First-principles data

1. Li₂MnPt₉ (P4/mmm, #123): r2SCAN density 17.40 g/cm³, energy above competing phases 18 meV/atom, cohesive energy 5.26 eV/atom, states at Fermi level 0.65 per eV per atom
2. CuHg₂Se₃ (Cc, #9): r2SCAN magnetic moment 0.00 μB/atom